First-principles data

| compound | system | functional | remark | est. post-escape outward K.E. of AlO (recoil energy 11.1 eV) [eV] | est. post-escape outward K.E. of AlO (recoil energy 12.08 eV) [eV] |
|---|---|---|---|---|---|
| initially bare Al(111), then modified (added O: 1.2 per nm²) | recoil ejection of AlO from the surface, kick along the outward normal to the group AlO as a whole with ligands that it shared with its neighbours, which has 9 Al-Al and 2 O-Al bonds to the surface and whose Al lies 0.76 Å below the highest atom, 0.83 nm² cell at 0 K | r2SCAN molecular dynamics | not checked against measurements | 1.37 | 3.14 |